Calculated properties

With PBEsol on r²SCAN+rVV10 geometries, we obtain for a periodic (110) heterostructure of alternating BaTiO3 and BaSnO3 perovskite layers (cation planes per layer: 1 and 1 alternating, stress: 0, space group: P4mm, axes: pseudocubic, a ≤ b) (remark: not checked against measurements) a mean Born effective charge of Ba along a of 2.78 e, a mean Born effective charge of Ba along b of 2.78 e, a mean Born effective charge of Ba along c of 2.83 e, a mean Born effective charge of Sn along a of 5.06 e, a mean Born effective charge of Sn along b of 5.06 e and a mean Born effective charge of Sn along c of 4.53 e.
Calculations on platinum dialuminide (PtAl2) [Fm-3m, #225] (CaF2-type, under pure shear stress on (111) along [-1-12]) with r2SCAN meta-GGA yield a stiffness of the softest long-wavelength acoustic wave (at 7% shear strain) of 15.9 GPa and a stiffness of the softest long-wavelength acoustic wave (at 8.8% shear strain) of 11.4 GPa.
Calculations on wurtzite-type GaN with beryllium substituted on 12.5% and germanium on 12.5% of the cation sites (fully relaxed, single Ga36Be6Ge6N48 SQS) with r²SCAN+rVV10 (remark: the same calculation in HSE06 missed its lab check) yield a calculated band gap (counting any defect levels) of 2.04 eV.
Calculations on an O atom (bonded to C) of intact adsorbed RuCpEt(CO)2 on monoclinic HfO2(-111) hydroxylated to 2.3 bridged and 2.3 terminal OH groups/nm² (0.76 nm⁻² coverage) with r²SCAN ΔSCF on r²SCAN+rVV10 geometries (remark: not checked against measurements) yield a core-level O 1s binding-energy shift (relative to O bonded to C in gaseous RuCpEt(CO)2) of 0.03 eV, an initial-state part of the O 1s shift (relative to O bonded to C in gaseous RuCpEt(CO)2) of 0.88 eV and a final-state (screening) part of the O 1s shift (relative to O bonded to C in gaseous RuCpEt(CO)2) of -0.85 eV.
Calculations on the gas-phase ligand exchange Rh(Me-amd)(CO)2 + Al(CH3)3 → Rh(CH3)(CO)2 + Al(Me-amd)(CH3)2 (Me-amd: N,N'-dimethylacetamidinate) with ωB97M-V//ωB97X-D3(BJ) yield a Eckart tunneling factor at the highest transition state (100 °C) of 1, a Eckart tunneling factor at the highest transition state (200 °C) of 1, a Eckart tunneling factor at the highest transition state (300 °C) of 1 and a Eckart tunneling factor at the highest transition state (400 °C) of 1.
With RPBE, we obtain for H on an interstitial site of the Al-terminated θ-CuAl2(001) / N-terminated WC-type TaN(0001) coincidence interface (A = 1.08 nm² per solute, coincidence lattice of 3:15 surface meshes, azimuthal rotation 15°, TaN strained by 0.1% and -3.7%) (remark: the same calculation in r2SCAN missed its lab check; an idealized interface, with no sites tried inside the TaN; the fracture surfaces are metastable; the conductor would break within itself first) a Rice-Wang change in the work of separation per solute atom (negative if embrittling) (solute on the TaN fracture surface) of -1.03 eV.
Calculations on decomposition of RuF5* to RuF4* + F* on Ru/Si-terminated RuSi(110) in the CsCl structure type, preloaded with 10.3 H/nm² (periodic surface cell of 0.97 square nanometres) with harmonic transition-state theory on optB88-vdW//rev-vdW-DF2 (remark: the same calculation in rev-vdW-DF2 missed its lab check on clean surfaces' barriers; the layer rearranges into a higher form than its reference, and a lower one may exist; it may split as it lands; the barrier may be far too high, as the path may not begin at the reactant's lowest pose; the barrier may be far too high, as the top wasn't joined to the reactant; no saddle, as the path falls straight to the products; may be too fast, as any rise to the separated fragments isn't counted) yield a log10 of the forward rate constant in s⁻¹ (200 °C) of 4.0, a log10 of the forward rate constant in s⁻¹ (300 °C) of 5.3 and a log10 of the forward rate constant in s⁻¹ (400 °C) of 6.2.
With HSE06 hybrid DFT, we obtain for a Ga vacancy paired with a Zn-for-Ga substitution in gallium(III) nitride (GaN) (total magnetic moment 2 μB for q = 0 and 3 μB for q = -1, metastable configuration at q = 0) (remark: the same atoms are lower as another defect; may be a broken-symmetry spin state; the spin is unsure; the carrier's state changes on the way, so the curve is extrapolated; the carrier changes its orbital on the way; such barriers missed their lab check, and real ones can be far lower) a Marcus capture barrier (electron capture at charge 0) of 1.48 eV.
With rev-vdW-DF2//r²SCAN+rVV10, we obtain for the etch step (*Sb)2GaF → the surface without it + GaF(g) (GaF leaving; once the site has reacted with 1 HF) on bare GaSb(110) (1.58 nm² cell) (remark: not checked against measurements; a lower path may exist; it's only for a move to another site; the saddle may be that of another motion) an activation barrier of 1.39 eV, a reverse barrier (from the adsorbed products) of 1.18 eV and an overall barrier (largest rise from any state to a later one, desorption included) of 1.39 eV.
With r2SCAN meta-GGA, we obtain for the O atom (of those within 4 Å) whose 1s level changes most at an O vacancy holding two H (charge 0) in amorphous In-Ga oxide (In:Ga = 3:1) (remark: such values missed their lab check; a learned potential made the glass) a size of the quadrupole coupling C_Q of ¹⁷O (mean over 8 sites) of 3.51 MHz, a size of the quadrupole coupling C_Q of ¹⁷O (lowest of 8 sites) of 1.76 MHz, a size of the quadrupole coupling C_Q of ¹⁷O (highest of 8 sites) of 5.74 MHz and a scatter (1σ) of the size of the quadrupole coupling C_Q of ¹⁷O (over 8 sites) of 1.74 MHz.
With harmonic transition-state theory on optB88-vdW//rev-vdW-DF2, we obtain for the reaction TiCpCl3* → Ti(cyclo[CCHCHCHCH])Cl3* + H* on Si-terminated C54-TiSi2(111) precovered with 3.7 N(CH3)2 per nm² (1.36 nm² cell) (remark: the same calculation in rev-vdW-DF2 missed its lab check on clean surfaces' barriers; the layer rearranges into a higher form than its reference, and a lower one may exist; may be too fast, as any rise to the separated fragments isn't counted) a log10 of the forward rate constant in s⁻¹ (200 °C) of -7.9, a log10 of the forward rate constant in s⁻¹ (300 °C) of -4.4, a log10 of the forward rate constant in s⁻¹ (400 °C) of -2.0 and a log10 of the reaction probability per collision from the gas (300 °C, if the layer doesn't block it) of -14.0.
With RPBE on rescaled r²SCAN geometries, we obtain for the Al-B pair (Al on Ru's site and interstitial B) in Ru [P63/mmc] (96-site supercell, 4.51 Å apart, sharing 1 host neighbour, B beside 6 Ru) (remark: not checked against measurements; the interaction reaches far, so further shells and periodic images may matter) a binding energy (positive if they attract) of 0.075 eV.
With r²SCAN with semicore states, we obtain for an In atom (bonded to 5 O at 2.04 to 2.29 Å) in amorphous In-Ga oxide (In:Ga = 1:1) (defect-free, quenched sample 5) (remark: such values missed their lab check, which had only other elements; a learned potential made the glass) a quadrupole coupling C_Q of ¹¹⁵In of 217 MHz.
With binary-encounter-Bethe (BEB) theory on G0W0 levels//ωB97X-D3(BJ), we obtain for gaseous WCl5(OH) (name: pentachloro(hydroxo)tungsten) (remark: not checked against measurements) an electron-impact ionization rate coefficient (Maxwellian electrons, kT = 2 eV) of 4.5e-16 m³/s, an electron-impact ionization rate coefficient (Maxwellian electrons, kT = 3 eV) of 4.3e-15 m³/s, an electron-impact ionization rate coefficient (Maxwellian electrons, kT = 5 eV) of 3.1e-14 m³/s and an electron-impact ionization rate coefficient (Maxwellian electrons, kT = 10 eV) of 1.7e-13 m³/s.
Calculations on the aqueous cleavage of the Ge-H bond of GeH3-H by OH⁻ with N(CH3)4⁺ (3 extra explicit H2O, [preassociated etchant] = 1 M, associative mechanism) with r²SCAN-D4/SMD//B3LYP-D4 (remark: this method missed its lab check; rough, as its top isn't a saddle; ωB97M-V's barriers for Ge and SiGe are far above those from measured etch rates) yield a Gibbs energy barrier at 25 °C (largest rise from the reactants or any minimum reached first) of 114.7 kJ/mol and a log10 of the Eyring rate per bond in s⁻¹ (25 °C, 1 mol/L of preassociated etchant) of -7.3.
Calculations on C on O's site next to Hf on Zr's site in monoclinic ZrO2 [P21/c] (charge +3, spin 1/2, on the O site with 3 Zr at a mean 2.09 Å, about C1 symmetry, nucleus: O with 3 Zr at 2.14 to 2.20 Å and 1 Hf at 2.30 Å, 2.54 Å from the atom with the most spin) with HSE06 hybrid DFT yield a principal ¹⁷O hyperfine value (smallest in size) of -9.81 MHz, a principal ¹⁷O hyperfine value (middle in size) of -10.0 MHz, a principal ¹⁷O hyperfine value (largest in size) of -19.2 MHz and a core-polarization part of the isotropic ¹⁷O hyperfine coupling of 1.99 MHz.
With ωB97M-V/SMD//B3LYP-D4, we obtain for the first transition state in the aqueous cleavage of the Hf-O bond of Hf(OH)3-OHf(OH)3 (a cluster model of HfO2) by H3PO4 (2 further explicit waters, etchant at 1 mol/L, a path on which the metal first binds the new group; at this point: Hf-O forms) a Hf-O Wiberg bond order (bond to the leaving group) of 0.86, an intrinsic atomic orbital charge on the central Hf of 1.77 e, an intrinsic atomic orbital charge on the leaving O of -0.85 e and a Hf-O Wiberg bond order (forming bond) of 0.12.
Calculations on an O atom (neighbours Ga at 1.86 Å (which has 4 O), Ga at 1.87 Å (4 O), Zn at 1.97 Å (4 O); 2.23 Å from the defect) at an O vacancy (charge +2; the missing O was bonded to 2 Ga and 1 Zn; nearest metals Ga at 2.0 Å, Zn at 2.4 Å, Ga at 2.9 Å, Ga at 3.0 Å and Ga at 3.1 Å) in a-Ga-Zn-O (cation ratio Ga:Zn = 5:1) with LAK with a full core hole on r²SCAN geometries (remark: such values missed their lab check; a learned potential made the glass; includes a lasting rearrangement of the glass) yield a shift of the onset of the O K-edge absorption (relative to the same atom without the defect) of 0.20 eV and a shift of the centroid of the O K-edge absorption (relative to the same atom without the defect) of -0.07 eV.
With r²SCAN on PBEsol geometries, we obtain for randomly placed Ge atoms on Ir sites in Ir [Fm-3m] (12.0 per 100 lattice sites) a density of states at the Fermi level of 0.80 states/(eV atom).
Calculations on a Ga atom (with a share of the trapped electrons; neighbours O at 1.90 and 1.90 Å; nearest metal Zn at 2.55 Å; 2.42 Å from the defect) at an O vacancy holding one H (charge -1; as H on metal; the missing O was bonded to 2 In and 1 Ga; nearest metals In at 1.9 Å, In at 2.1 Å, Ga at 2.4 Å, Ga at 3.3 Å and Ga at 3.4 Å) in a-In–Ga–Zn–O with cation ratio In:Ga:Zn = 3:2:1 with r2SCAN meta-GGA (remark: a learned potential made the glass; it may ionize in a larger cell; metals trap two of the electrons, and in HSE06 such forms are almost never as stable as charge +1) yield a gain of s electrons in the atom's sphere (relative to the same atom without the defect) of 0.28.
Calculations on the reaction O-AlMe(OiPr)* + N2O → O-Al(OMe)(OiPr)* + N2 (oxidant's insertion; following O-H* + AlMe2(OiPr) → O-AlMe(OiPr)* + CH4; the grafted Al is bonded to one O and one OH of the surface) on hydroxylated α-Al2O3(0001), with 15.3 bridging OH per nm² (1.37 nm² cell) with transition-state theory on rev-vdW-DF2//r²SCAN+rVV10 (remark: not checked against measurements) yield a log10 of the rate of crossing the barrier in s⁻¹ (from the gas at 1 Torr, per free site, 100 °C) of -10.9, a log10 of the rate of crossing the barrier in s⁻¹ (from the gas at 1 Torr, per free site, 200 °C) of -8.1, a log10 of the rate of crossing the barrier in s⁻¹ (from the gas at 1 Torr, per free site, 300 °C) of -6.3, a log10 of the rate of crossing the barrier in s⁻¹ (from the gas at 1 Torr, per free site, 400 °C) of -4.9, a log10 of the rate constant of crossing the barrier in s⁻¹ (from the adsorbed state, 100 °C) of -5.6 and a log10 of the rate constant of crossing the barrier in s⁻¹ (from the adsorbed state, 200 °C) of -2.0.
With r²SCAN+rVV10//rev-vdW-DF2, we obtain for SiH3SiHSiH3 adsorbed on Si-terminated MnP-type RhSi(011) (axes b < a < c) precovered with 4.4 CH2CHCH2 per nm² (periodic surface cell of 1.58 square nanometres) (remark: the same calculation in rev-vdW-DF2 missed its lab check on clean surfaces; the layer rearranges into a higher form than its reference, and a lower one may exist; a pose with a barely broken bond is lower; an adsorbed state may be short-lived; an adsorbate has partly split) a change in adsorption energy from the clean surface (positive if weaker) of 1.53 eV.
With LAK on r²SCAN geometries, we obtain for the P-4m2 phase of GaAlAs2 with magnesium substituted for 6.25% of its gallium atoms (6.8×10²⁰ dopants per cm³) (ordered alloy supercell, periodic charge-neutral doping, pristine r2SCAN lattice constants, SOC not included) (remark: not checked against measurements) a number of free holes per dopant of 1.
Calculations on an interstitial Ga atom in iridium monosilicide (IrSi) [Pnma, #62] with PBEsol on r²SCAN geometries (remark: not checked against measurements; it pushes an atom of Si off its site) yield a solution energy (against bulk Ga) of 2.05 eV.